DFT results

According to DFT-r2SCAN, monoclinic Co$_{4}$MnS$_{8}$ [C2/m] (at T = 600 K) (remark: metallic, and in good metals electrons carry most of the heat; the lattice part leaves out scattering by electrons, so may be too high) has a lattice thermal conductivity along the a axis within a single 100 nm grain of 0.95 W/(m·K), a b-axis lattice thermal conductivity of a single 100 nm grain of 5.3 W/(m·K) and a lattice thermal conductivity along the c axis within a single 100 nm grain of 3.6 W/(m·K).
At the r2SCAN+U level, orthorhombic KFeCl$_{3}$ [Pnma] (at T = 300 K) shows a lattice thermal conductivity along the a axis within a single 100 nm grain of 0.73 W/(m·K), a b-axis lattice thermal conductivity of a single 100 nm grain of 1.6 W/(m·K) and a lattice thermal conductivity along the c axis within a single 100 nm grain of 0.64 W/(m·K).
According to DFT-r2SCAN, rhombohedral Li$_{16}$Ta$_{2}$ON$_{8}$ [R$\bar{3}$] (at T = 300 K) has a lattice thermal conductivity along the a axis within a single 100 nm grain of 3.6 W/(m·K), a b-axis lattice thermal conductivity of a single 100 nm grain of 3.6 W/(m·K) and a lattice thermal conductivity along the c axis within a single 100 nm grain of 3.4 W/(m·K).
According to DFT-r2SCAN, monoclinic LiAg$_{3}$Ru$_{2}$O$_{6}$ [C2/m] (at T = 300 K) has a lattice thermal conductivity along the a axis within a single 100 nm grain of 4.7 W/(m·K), a b-axis lattice thermal conductivity of a single 100 nm grain of 4.5 W/(m·K) and a lattice thermal conductivity along the c axis within a single 100 nm grain of 7.8 W/(m·K).
At the DFT-r2SCAN level, monoclinic LiSmP$_{4}$O$_{12}$ [C2/c] (at T = 600 K) shows a lattice thermal conductivity along the a axis within a single 100 nm grain of 1.6 W/(m·K), a b-axis lattice thermal conductivity of a single 100 nm grain of 1.7 W/(m·K) and a lattice thermal conductivity along the c axis within a single 100 nm grain of 1.4 W/(m·K).
At the DFT-r2SCAN level, orthorhombic Mg$_{2}$ZnSeS$_{2}$ [Cmc2$_{1}$] (at T = 600 K) shows a lattice thermal conductivity along the a axis within a single 100 nm grain of 2.7 W/(m·K), a b-axis lattice thermal conductivity of a single 100 nm grain of 3.0 W/(m·K) and a lattice thermal conductivity along the c axis within a single 100 nm grain of 4.0 W/(m·K).
At the r2SCAN+U level, triclinic MgFeP$_{2}$O$_{7}$ [P$\bar{1}$] (at T = 300 K) shows a lattice thermal conductivity along the a axis within a single 100 nm grain of 4.6 W/(m·K), a b-axis lattice thermal conductivity of a single 100 nm grain of 3.1 W/(m·K) and a lattice thermal conductivity along the c axis within a single 100 nm grain of 3.6 W/(m·K).
At the r2SCAN+U level, tetragonal CoFeAlO$_{4}$ [P4$_{1}$22] (at T = 300 K) shows a lattice thermal conductivity along the a axis within a single 100 nm grain of 7.8 W/(m·K), a b-axis lattice thermal conductivity of a single 100 nm grain of 7.8 W/(m·K) and a lattice thermal conductivity along the c axis within a single 100 nm grain of 8.7 W/(m·K).
According to DFT-r2SCAN, lithium calcium hexafluoroaluminate (LiCAF) (at T = 300 K) has a lattice thermal conductivity along the a axis within a single 100 nm grain of 3.5 W/(m·K), a b-axis lattice thermal conductivity of a single 100 nm grain of 3.5 W/(m·K) and a lattice thermal conductivity along the c axis within a single 100 nm grain of 3.9 W/(m·K).
According to DFT-r2SCAN, trigonal Ag$_{2}$InGaO$_{4}$ [P$\bar{3}$m1] (at T = 300 K) has a lattice thermal conductivity along the a axis within a single 100 nm grain of 7.8 W/(m·K), a b-axis lattice thermal conductivity of a single 100 nm grain of 7.8 W/(m·K) and a lattice thermal conductivity along the c axis within a single 100 nm grain of 9.0 W/(m·K).
At the DFT-r2SCAN level, triclinic BaSi$_{7}$P$_{10}$ [P1] (at T = 600 K) shows a lattice thermal conductivity along the a axis within a single 100 nm grain of 1.9 W/(m·K), a b-axis lattice thermal conductivity of a single 100 nm grain of 1.5 W/(m·K) and a lattice thermal conductivity along the c axis within a single 100 nm grain of 1.4 W/(m·K).
According to DFT-r2SCAN, triclinic Gd$_{4}$Hf$_{3}$O$_{12}$ [P$\bar{1}$] (at T = 600 K) has a lattice thermal conductivity along the a axis within a single 100 nm grain of 2.7 W/(m·K), a b-axis lattice thermal conductivity of a single 100 nm grain of 3.0 W/(m·K) and a lattice thermal conductivity along the c axis within a single 100 nm grain of 2.4 W/(m·K).
According to DFT-r2SCAN, Ca2MoN3 [P-1] (at 600 K) has a lattice thermal conductivity along the a axis within a single 100 nm grain of 1.5 W/(m·K), a b-axis lattice thermal conductivity of a single 100 nm grain of 1.9 W/(m·K) and a lattice thermal conductivity along the c axis within a single 100 nm grain of 1.9 W/(m·K).
According to r2SCAN+rVV10, rhombohedral Rb$_{6}$OBr$_{4}$ [R$\bar{3}$c] (at T = 300 K) has a lattice thermal conductivity along the a axis within a single 100 nm grain of 0.30 W/(m·K), a b-axis lattice thermal conductivity of a single 100 nm grain of 0.30 W/(m·K) and a lattice thermal conductivity along the c axis within a single 100 nm grain of 0.50 W/(m·K).
At the r2SCAN+rVV10 level, ZnBeTe2 [Pmc21] (at 600 K) shows a lattice thermal conductivity along the a axis within a single 100 nm grain of 5.0 W/(m·K), a b-axis lattice thermal conductivity of a single 100 nm grain of 3.7 W/(m·K) and a lattice thermal conductivity along the c axis within a single 100 nm grain of 3.6 W/(m·K).
According to r2SCAN+rVV10, BaCaMgSbP [Cmc21] (at 300 K) has a lattice thermal conductivity along the a axis within a single 100 nm grain of 2.7 W/(m·K), a b-axis lattice thermal conductivity of a single 100 nm grain of 1.3 W/(m·K) and a lattice thermal conductivity along the c axis within a single 100 nm grain of 1.4 W/(m·K).
At the r2SCAN+rVV10 level, rhombohedral KNdS$_{2}$ [R$\bar{3}$m] (at T = 300 K) shows a lattice thermal conductivity along the a axis within a single 100 nm grain of 4.0 W/(m·K), a b-axis lattice thermal conductivity of a single 100 nm grain of 4.0 W/(m·K) and a lattice thermal conductivity along the c axis within a single 100 nm grain of 1.5 W/(m·K).
According to DFT-r2SCAN, CaSc2O4 [Cmcm] (at 300 K) has a lattice thermal conductivity along the a axis within a single 100 nm grain of 11 W/(m·K), a b-axis lattice thermal conductivity of a single 100 nm grain of 6.6 W/(m·K) and a lattice thermal conductivity along the c axis within a single 100 nm grain of 5.3 W/(m·K).
According to r2SCAN+rVV10, monoclinic Cs$_{2}$SiS$_{3}$ [C2/m] (at T = 300 K) has a lattice thermal conductivity along the a axis within a single 100 nm grain of 0.51 W/(m·K), a b-axis lattice thermal conductivity of a single 100 nm grain of 0.71 W/(m·K) and a lattice thermal conductivity along the c axis within a single 100 nm grain of 0.44 W/(m·K).
According to r2SCAN+rVV10, monoclinic Ba$_{2}$SrB$_{2}$S$_{6}$ [C2/m] (at T = 300 K) has a lattice thermal conductivity along the a axis within a single 100 nm grain of 1.1 W/(m·K), a b-axis lattice thermal conductivity of a single 100 nm grain of 0.77 W/(m·K) and a lattice thermal conductivity along the c axis within a single 100 nm grain of 0.80 W/(m·K).
At the r2SCAN+U level, Mn3YBa4O12 [R-3m] (for T = 300 K) shows a lattice thermal conductivity along the a axis within a single 100 nm grain of 1.7 W/(m·K), a b-axis lattice thermal conductivity of a single 100 nm grain of 1.7 W/(m·K) and a lattice thermal conductivity along the c axis within a single 100 nm grain of 1.9 W/(m·K).
At the r2SCAN+rVV10 level, monoclinic Sr$_{2}$CaSnSe$_{4}$ [P2/m] (at T = 600 K) shows a lattice thermal conductivity along the a axis within a single 100 nm grain of 1.0 W/(m·K), a b-axis lattice thermal conductivity of a single 100 nm grain of 1.2 W/(m·K) and a lattice thermal conductivity along the c axis within a single 100 nm grain of 1.0 W/(m·K).
At the DFT-r2SCAN level, triclinic Gd$_{3}$AlCrS$_{7}$ [P1] (at T = 300 K) shows a lattice thermal conductivity along the a axis within a single 100 nm grain of 1.1 W/(m·K), a b-axis lattice thermal conductivity of a single 100 nm grain of 0.81 W/(m·K) and a lattice thermal conductivity along the c axis within a single 100 nm grain of 0.82 W/(m·K).
At the DFT-r2SCAN level, monoclinic CsCr$_{5}$Se$_{8}$ [C2/m] (at T = 300 K) shows a lattice thermal conductivity along the a axis within a single 100 nm grain of 1.6 W/(m·K), a b-axis lattice thermal conductivity of a single 100 nm grain of 4.5 W/(m·K) and a lattice thermal conductivity along the c axis within a single 100 nm grain of 1.2 W/(m·K).
According to DFT-r2SCAN, ZnSeO3 [Pbca] (at 600 K) has a lattice thermal conductivity along the a axis within a single 100 nm grain of 1.6 W/(m·K), a b-axis lattice thermal conductivity of a single 100 nm grain of 1.5 W/(m·K) and a lattice thermal conductivity along the c axis within a single 100 nm grain of 0.84 W/(m·K).
At the r2SCAN+U level, monoclinic BaSr$_{2}$Mn$_{2}$Si$_{4}$O$_{14}$ [C2] (at T = 300 K) shows a lattice thermal conductivity along the a axis within a single 100 nm grain of 2.0 W/(m·K), a b-axis lattice thermal conductivity of a single 100 nm grain of 2.2 W/(m·K) and a lattice thermal conductivity along the c axis within a single 100 nm grain of 2.6 W/(m·K).
At the DFT-r2SCAN level, tetragonal K$_{2}$MgH$_{4}$ [I4/mmm] (at T = 300 K) shows a lattice thermal conductivity along the a axis within a single 100 nm grain of 6.3 W/(m·K), a b-axis lattice thermal conductivity of a single 100 nm grain of 6.3 W/(m·K) and a lattice thermal conductivity along the c axis within a single 100 nm grain of 2.4 W/(m·K).
At the DFT-r2SCAN level, La2HfO5 [C2/c] (at 300 K) shows a lattice thermal conductivity along the a axis within a single 100 nm grain of 2.1 W/(m·K), a b-axis lattice thermal conductivity of a single 100 nm grain of 2.2 W/(m·K) and a lattice thermal conductivity along the c axis within a single 100 nm grain of 2.4 W/(m·K).
At the r2SCAN+rVV10 level, rhombohedral TlYTe$_{2}$ [R$\bar{3}$m] (at T = 300 K) shows a lattice thermal conductivity along the a axis within a single 100 nm grain of 1.1 W/(m·K), a b-axis lattice thermal conductivity of a single 100 nm grain of 1.1 W/(m·K) and a lattice thermal conductivity along the c axis within a single 100 nm grain of 0.74 W/(m·K).
According to r2SCAN+U, CrVO4-type iron(III) phosphate (at T = 600 K) has a lattice thermal conductivity along the a axis within a single 100 nm grain of 4.3 W/(m·K), a b-axis lattice thermal conductivity of a single 100 nm grain of 3.3 W/(m·K) and a lattice thermal conductivity along the c axis within a single 100 nm grain of 3.1 W/(m·K).
At the r2SCAN+U level, monoclinic CaFe$_{2}$Si$_{4}$O$_{12}$ [C2] (at T = 600 K) shows a lattice thermal conductivity along the a axis within a single 100 nm grain of 2.4 W/(m·K), a b-axis lattice thermal conductivity of a single 100 nm grain of 2.2 W/(m·K) and a lattice thermal conductivity along the c axis within a single 100 nm grain of 3.5 W/(m·K).
According to r2SCAN+rVV10, trigonal Ca$_{3}$TeSe$_{2}$ [P$\bar{3}$m1] (at T = 300 K) has a lattice thermal conductivity along the a axis within a single 100 nm grain of 4.8 W/(m·K), a b-axis lattice thermal conductivity of a single 100 nm grain of 4.8 W/(m·K) and a lattice thermal conductivity along the c axis within a single 100 nm grain of 4.2 W/(m·K).